DFT results

a free-standing (100) film of 8 cation layers cut from tetragonal (P42/nmc) ZrO2, indexed on a 3.6 × 3.6 × 5.2 Å cell, with 1 × (3 O replaced by 2 N) on each face per 37 Å² cell by r2SCAN+rVV10 (remark: not checked against measurements; it may have no barrier to the lower form; only metastable) → mean bond length in cation layer 1 (counted from the surface, mean of both faces) 2.065 Å, mean bond length in cation layer 2 (counted from the surface, mean of both faces) 2.135 Å, mean bond length in cation layer 3 (counted from the surface, mean of both faces) 2.189 Å, mean bond length in cation layer 4 (counted from the surface, mean of both faces) 2.160 Å